DFT results

* gamma-MoC (P-6m2), P substituting for C, 1 in 18: PBEsol substitutional energy 0.41 eV
* TiSrF5 (C2/c), V(Ti) (q = 0), 28-atom simulation cell: r2SCAN average outward breathing displacement of the defect's nearest neighbours 0.389 angstrom, largest atomic shift in the host crystal 1.810 angstrom
* wurtz-stannite HgCu2SiSe4, Bi(Cu), on 1 of 8 sublattice sites: PBEsol substitutional energy 1.79 eV
* Al4NiPtIr2 (P4mm): PBEsol bulk modulus K 215 GPa
* MgZn6O7 (I-4m2): r2SCAN a 3.226 angstrom, c 31.75 angstrom
* Ta2NbAsP2 (Amm2), (010) surface, 10.0 Å film: PBEsol work function Φ 4.21 eV
* Fe3Co2Pd (P4/mmm), (101) surface, 10.4 Å film: optB88-vdW electronic DOS in a window of about ±0.2 eV centered on the Fermi energy 0.759 states/eV per atom, spin polarization near EF -61.24 %, maximum site-projected spin moment 3.058 μ_B
* Bi2NiZr3Hf3 (P31m), V(Hf) (q = 0), vs. pure elements, 27 atoms/cell: SCAN (remark: doubtful: it includes the strain energy of another functional's geometry) ΔEf 2.94 eV
* YNb2Pd9 (P4/mmm), Ta substituting for Nb, 1 in 8: rMS-RPBEl electronic DOS in a window of about ±0.4 eV centered on the Fermi energy 0.860 states/eV per atom
* MgSc3Ni2 (P4/mmm), (110) surface, 4.4 Å film: r2SCAN+rVV10 electronic DOS in a window of about ±0.2 eV centered on the Fermi energy 0.873 states/eV per atom
* AgYLaCa(110) slab (P4mm), 5.1 Å slab: PBEsol calculated electronic band gap 0.00 eV
* Co2LaP2(100) slab (P4/nmm), 8.0 Å slab: r2SCAN avg. NN distance rNN 2.330 angstrom, distance between the top and bottom atomic planes of the slab 6.470 angstrom, minimum interatomic distance 2.159 angstrom
* Sn3Ir2Ti3 (P-62m), Hf(Ti), on 1 of 9 sublattice sites: PBEsol electronic DOS in a window of about ±0.4 eV centered on the Fermi energy 0.710 states/eV per atom
* ZrTa2 (Fd-3m), neutral Ta vacancy, 24-atom cell: PBEsol electronic DOS in a window of about ±0.4 eV centered on the Fermi energy 1.306 states/eV per atom
* AlVNb6 (Pm-3), Hf(V), on 1 of 4 sublattice sites: HSE06 electronic DOS in a window of about ±0.4 eV centered on the Fermi energy 0.778 states/eV per atom
* Cd4Pd4SrBa5 (C2/m): PBEsol (remark: doubtful: it relaxed to a cell whose proportions differ from the given one's by over 8%) formation enthalpy -0.40 eV per atom